[r²SCAN ΔSCF on HSE06 geometries] interface model of orthorhombic Hf0.5Zr0.5O2(100) on a-SiO2, Hf atom (bonded to 7 O at 1.94 to 2.53 Å and 1 H at 2.01 Å; bonded to the added H; 1.5 Å into the orthorhombic Hf0.5Zr0.5O2 from the interface) at interstitial H (charge -1; 3.4 Å into the orthorhombic Hf0.5Zr0.5O2 from the interface) in a stack (remark: atoms' shifts narrowly missed their lab check; one small model of the interface; the alloy is an ordered stand-in; the frozen core made Hf's shifts 21% too large in test molecules): core-level Hf 4f binding-energy shift (relative to the same atom without the defect) = -0.48 eV
[r²SCAN ΔSCF on HSE06 geometries] m-HfO2(001) on a-SiO2, added Hf atom (bonded to 6 O at 1.98 to 2.22 Å; 1.1 Å into the amorphous SiO2 from the interface) at interstitial Hf (charge 0; 1.1 Å into the amorphous SiO2 from the interface) in a stack (remark: atoms' shifts narrowly missed their lab check; one small model of the interface; includes a wider rearrangement of the stack; atoms move off their sites; the frozen core made Hf's shifts 21% too large in test molecules; includes this model's interface dipole): core-level Hf 4f binding-energy shift (relative to the mean line inside the monoclinic HfO2 without the defect) = 0.12 eV
[HSE06 ΔSCF] a-HfO2 on a-Al2O3, Hf atom (bonded to 1 H at 1.98 Å and 6 O at 2.03 to 2.30 Å; bonded to the added H; 5.7 Å into the amorphous HfO2 from the interface) at interstitial H (charge -1; 4.2 Å into the amorphous HfO2 from the interface) in a stack (remark: atoms' shifts narrowly missed their lab check; one small model of the interface; includes a wider rearrangement of the stack; the frozen core made Hf's shifts 21% too large in test molecules): core-level Hf 4f binding-energy shift (relative to the same atom without the defect) = -0.24 eV
[PBEsol ΔSCF on r²SCAN geometries] monoclinic hafnium oxide, F_O–H_i, charge 0, on the O site with 3 Hf at 2.04 to 2.14 Å, atom: Hf with 1 H at 2.00 Å, 6 O at 2.08 to 2.24 Å and 1 F at 2.19 Å, 2.0 Å from the defect (remark: such values missed their lab check, which had only other elements; the frozen core may make Hf's shifts 10 to 20% too large): core-level Hf 4f binding-energy shift (relative to the perfect crystal) = 0.00 eV
[r²SCAN ΔSCF] metal-insulator-metal stack (amorphous HfO2, TiN(001) electrodes, O excess of 5.2 atoms/nm²), Hf atom (bonded to 6 O at 1.98 to 2.21 Å; 2.1 Å from the defect's centre; 5.4 Å into the amorphous HfO2 from the electrode's outer plane) at an O vacancy (4.2 Å into the amorphous HfO2 from the electrode's outer plane) in a stack (remark: atoms' shifts narrowly missed their lab check; one small model of the interface; the stack has a lower, rebuilt form; includes a wider rearrangement of the stack; the frozen core made Hf's shifts 21% too large in test molecules): core-level Hf 4f binding-energy shift (relative to the same atom without the defect) = 0.32 eV
[PBEsol ΔSCF on r²SCAN geometries] HfZrO4 (HZO) (Pc), C_O–F_O, polar orthorhombic phase, Hf and Zr in alternate (001) planes, charge -1, on the O site with 2 Hf at 2.12 to 2.24 Å and 2 Zr at 2.15 to 2.26 Å and the O site with 2 Zr at 2.03 to 2.16 Å and 1 Hf at 2.13 Å, atom: Hf with 5 O at 2.08 to 2.20 Å, 1 C at 2.15 Å and 1 F at 2.27 Å, 2.1 Å from the defect (remark: such values missed their lab check, which had only other elements; the frozen core may make Hf's shifts 10 to 20% too large): core-level Hf 4f binding-energy shift (relative to the perfect crystal) = -0.74 eV
[PBEsol ΔSCF on HSE06 geometries] HfO2 on Ga-terminated GaAs(001), Hf atom (bonded to 7 O at 2.05 to 2.38 Å and 1 H at 2.43 Å; 2.3 Å into the amorphous HfO2 from the interface) in a stack (remark: atoms' shifts narrowly missed their lab check; one small model of the interface; the frozen core made Hf's shifts 21% too large in test molecules): core-level Hf 4f binding-energy shift (relative to the mean line inside the amorphous HfO2) = -0.13 eV, initial-state part of the Hf 4f shift (relative to the mean line inside the amorphous HfO2) = 0.05 eV, final-state (screening) part of the Hf 4f shift (relative to the mean line inside the amorphous HfO2) = -0.18 eV
[HSE06 ΔSCF] a-HfO2 on a-InGaZnO4, Hf atom (bonded to 4 O at 1.95 to 2.01 Å and 1 F at 2.30 Å; bonded to the added F; 1.4 Å into the amorphous HfO2 from the interface) at an O vacancy with added F (charge +1; 0.8 Å into the amorphous InGaZnO4 from the interface) in a stack (remark: atoms' shifts narrowly missed their lab check; one small model of the interface; includes a wider rearrangement of the stack; atoms move off their sites; the frozen core made Hf's shifts 21% too large in test molecules): core-level Hf 4f binding-energy shift (relative to the mean line inside the amorphous HfO2 without the defect) = 0.47 eV
[r²SCAN ΔSCF] amorphous HfO2 sandwiched between two W(110) electrodes, Hf atom (bonded to 6 O at 2.04 to 2.25 Å; 3.1 Å into the amorphous HfO2 from the electrode's outer plane) in a stack (remark: atoms' shifts narrowly missed their lab check; one small model of the interface; the stack has a lower, rebuilt form; the shift's zero is unsure by a few tenths of an eV; the frozen core made Hf's shifts 21% too large in test molecules): core-level Hf 4f binding-energy shift (relative to the mean line 3 to 5.5 Å from the metal in the amorphous HfO2) = -0.24 eV
[HSE06 ΔSCF] HfO2 on In-terminated InP(001), Hf atom (bonded to 7 O at 2.07 to 2.34 Å; 3.8 Å into the amorphous HfO2 from the interface) in a stack (remark: atoms' shifts narrowly missed their lab check; one small model of the interface; the frozen core made Hf's shifts 21% too large in test molecules): core-level Hf 4f binding-energy shift (relative to the mean line inside the amorphous HfO2) = 0.40 eV
[r²SCAN ΔSCF on HSE06 geometries] film of HfO2 on SiO2-covered Si(110), Hf atom (bonded to 5 O at 1.91 to 2.17 Å; 2.3 Å into the amorphous HfO2 from the SiO2/HfO2 interface nearest the channel's upper face) in a stack (remark: atoms' shifts narrowly missed their lab check; one small model of the interface; a final state kept from drawing electrons into an empty level; the frozen core made Hf's shifts 21% too large in test molecules): core-level Hf 4f binding-energy shift (relative to the mean line inside the amorphous HfO2) = 0.17 eV
[PBEsol ΔSCF on r²SCAN geometries] m-HfO2(010) between two Mo(110) contacts (5.6 extra O/nm²), Hf atom (bonded to 6 O at 2.04 to 2.31 Å; 2.7 Å into the monoclinic HfO2(010) from the electrode's outer plane) in a stack (remark: atoms' shifts narrowly missed their lab check; one small model of the interface; a final state screened by an electron from the metal, up to 1 eV under the poorly screened one; the shift's zero is unsure by a few tenths of an eV; the frozen core made Hf's shifts 21% too large in test molecules): core-level Hf 4f binding-energy shift (relative to the mean line 3 to 5.5 Å from the metal in the monoclinic HfO2(010)) = -0.61 eV, initial-state part of the Hf 4f shift (relative to the mean line 3 to 5.5 Å from the metal in the monoclinic HfO2(010)) = -0.08 eV, final-state (screening) part of the Hf 4f shift (relative to the mean line 3 to 5.5 Å from the metal in the monoclinic HfO2(010)) = -0.53 eV
[r²SCAN ΔSCF on HSE06 geometries] a-HfO2 on a-In2O3, Hf atom (bonded to 8 O at 2.05 to 2.63 Å; 2.4 Å into the amorphous HfO2 from the interface) in a stack (remark: atoms' shifts narrowly missed their lab check; one small model of the interface; the frozen core made Hf's shifts 21% too large in test molecules): core-level Hf 4f binding-energy shift (relative to the mean line inside the amorphous HfO2) = -0.43 eV
[r²SCAN ΔSCF on HSE06 geometries] orthorhombic Hf0.5Zr0.5O2(100) on amorphous Al2O3, Hf atom (bonded to 7 O at 2.04 to 2.29 Å; 6.4 Å into the orthorhombic Hf0.5Zr0.5O2 from the interface) in a stack (remark: atoms' shifts narrowly missed their lab check; one small model of the interface; the alloy is an ordered stand-in; the frozen core made Hf's shifts 21% too large in test molecules): core-level Hf 4f binding-energy shift (relative to the mean line inside the orthorhombic Hf0.5Zr0.5O2) = 0.01 eV
[PBEsol ΔSCF on r²SCAN geometries] amorphous HfO2 between Pt(111) electrodes, Hf atom (bonded to 6 O at 2.05 to 2.44 Å and 2 Pt at 2.99 to 3.43 Å; 3.0 Å into the amorphous HfO2 from the electrode's outer plane) in a stack (remark: atoms' shifts narrowly missed their lab check; one small model of the interface; the stack has a lower, rebuilt form; the shift's zero is unsure by a few tenths of an eV; the frozen core made Hf's shifts 21% too large in test molecules): core-level Hf 4f binding-energy shift (relative to the mean line 3 to 5.5 Å from the metal in the amorphous HfO2) = -0.02 eV, initial-state part of the Hf 4f shift (relative to the mean line 3 to 5.5 Å from the metal in the amorphous HfO2) = 0.27 eV, final-state (screening) part of the Hf 4f shift (relative to the mean line 3 to 5.5 Å from the metal in the amorphous HfO2) = -0.29 eV
[PBEsol ΔSCF on HSE06 geometries] a-HfO2 on a-InGaZn4O7, Hf atom (bonded to 5 O at 1.94 to 2.19 Å; 0.6 Å into the amorphous HfO2 from the interface) in a stack (remark: atoms' shifts narrowly missed their lab check; one small model of the interface; the frozen core made Hf's shifts 21% too large in test molecules): core-level Hf 4f binding-energy shift (relative to the mean line inside the amorphous HfO2) = -0.28 eV, initial-state part of the Hf 4f shift (relative to the mean line inside the amorphous HfO2) = -0.33 eV, final-state (screening) part of the Hf 4f shift (relative to the mean line inside the amorphous HfO2) = 0.05 eV
[PBEsol ΔSCF on r²SCAN geometries] quartz (silica) (P3_221), Hf_Si–O_i, charge -2, atom: Hf with 5 O at 1.96 to 2.07 Å, part of the defect (remark: such values missed their lab check, which had only other elements; the frozen core may make Hf's shifts 10 to 20% too large): core-level Hf 4f binding-energy shift (relative to Hf on Si's site at charge 0) = -2.35 eV